We ran DFT (PBEsol) on the GeSi5 (001) surface (P2/c) (H-capped slab of thickness 16.4 Å) (remark: doubtful: the cell's symmetry or starting geometry may have kept it from a lower structure) and found that its CBM depth below vacuum is 4.05 eV. When a zinc dopant on a mercury site (Zn_Hg) in spinel HgCr2O4 (1-in-4 replacement) is calculated with r2SCAN meta-GGA, the unit-cell parameter a is 8.624 Å, the mean dopant–neighbour distance over the 4 closest atoms is 2.024 Å and the lattice volume change on a per-atom basis is -2.902 %. We ran DFT (PBEsol) on the Ag2MnCr2S6 (110) surface (C2/m) (10.1 Å slab) and found that its CBM depth below vacuum is 4.94 eV. We ran r2SCAN+D3(BJ)-ATM+SOC on LaYInGa (P4mm) and found that its density of electronic states g(E) within roughly 0.4 eV on either side of the Fermi level is 0.555 states/eV per atom. When an arsenic dopant on a selenium site (As_Se) (next to 1 Hg and 3 Zn) in HgZn3Se2Te2 (R3m) (12.5% As-doped) is calculated with HSE06 hybrid DFT (remark: doubtful), the computed largest spacing between adjacent energy levels near the Fermi level is 0.714 eV, the net spin magnetic moment per cell is 0.000 μB and the maximum site-projected spin moment is 0.000 μB. When YTeO (Cmce) is calculated with HSE06 hybrid DFT (remark: doubtful: it includes the strain energy of another functional's geometry), the E_f is -2.42 eV per atom. We ran DFT (PBEsol) on the neutral nitrogen vacancy (V_N) (site 2 of 3) in Hf4Zr2C3N3 (Pmm2) (24-atom supercell, elemental reference states) and found that its energy of formation is 3.36 eV. We ran MS-B86bl on a neutral Mg-on-Sn antisite in MgIn2SnO6 (R3) (40-atom cell) and found that its net spin magnetic moment per cell is 2 μB and its maximum site-projected spin moment is 0.282 μB. We ran r2SCAN meta-GGA on Mg2Cd3S4Se (Imm2) (remark: doubtful) and found that its directionally averaged hole effective mass (harmonic mean) is 0.534 m_0. We ran r2SCAN meta-GGA on an ultrathin sheet of ReSeTe and found that its CBM depth below vacuum is 3.84 eV. We ran DFT (PBEsol) on a phosphorus dopant on an oxygen site (P_O) (site 4 of 11) in Ca5Ge3O11 (P-1) (1-in-22 replacement) and found that its net spin magnetic moment per cell is 1 μB and its maximum site-projected spin moment is 0.387 μB. We ran DFT (PBEsol) on the (110) surface of Ca3SnSe4 (P4/mmm) (5.9 Å film) and found that its CBM depth below vacuum is 2.55 eV. When the Ag6Cu (11-20) surface (R-3m) (4.3 Å slab) is calculated with r2SCAN meta-GGA (remark: doubtful), the density of electronic states g(E) within roughly 0.2 eV on either side of the Fermi level is 0.369 states/eV per atom. We ran r2SCAN meta-GGA on the neutral vanadium vacancy (Vac_V) in VZn3Ga3 (R-3m) (28-atom simulation cell) and found that its mean outward relaxation of the nearest neighbours around the defect is -0.052 Å and its maximum atomic displacement in the host lattice is 0.064 Å. When an ultrathin sheet of monoclinic 1T'-WTe2 (4-layer slab) is calculated with rev-vdW-DF2, the density of electronic states g(E) within roughly 0.2 eV on either side of the Fermi level is 0.196 states/eV per atom. We ran r2SCAN meta-GGA on the neutral germanium vacancy (V_Ge) in LaIr2GeSi (I4mm) (25-atom supercell, elemental reference states) and found that its energy of formation is 2.73 eV. When a neutral chromium self-interstitial (Cr_i) in CuCrS2 (R3m) (28-atom supercell, elemental reference states) is calculated with r2SCAN meta-GGA (remark: doubtful: it includes the strain energy of another functional's geometry), the energy of formation is 1.90 eV. When the Ta6Zn7 (10-11) surface (R-3m) (12.8 Å slab) is calculated with HISS, the vacuum work function is 4.08 eV. We ran mBEEF on the K2MgGeS4 (100) surface (I-42m) (11.4 Å slab) and found that its computed smallest direct gap is 3.483 eV. When Ba2CuWO6 (I4/mmm) is calculated with r2SCAN+D3(BJ)-ATM, the maximum site-projected spin moment is 0.712 μB. We ran PET-OMAD-S (machine-learned potential) on a scandium dopant on a calcium site (Sc_Ca) (site 1 of 2) in Ca2ZnTeO6 (R3) (1-in-6 replacement) and found that its substitutional energy is -1.18 eV. When the Ta3W4Mo (110) surface (P4/mmm) (11.3 Å slab) is calculated with optPBE-vdW, the vacuum work function is 4.85 eV. When CrSnO4 (I-4m2) is calculated with DFT (PBEsol), the magnetic moment is 0.33 Bohr magnetons per atom. When the LaCo2Ga5 (010) surface (Immm) (6.8 Å slab) is calculated with r2SCAN meta-GGA, the density of electronic states g(E) within roughly 0.2 eV on either side of the Fermi level is 0.411 states/eV per atom.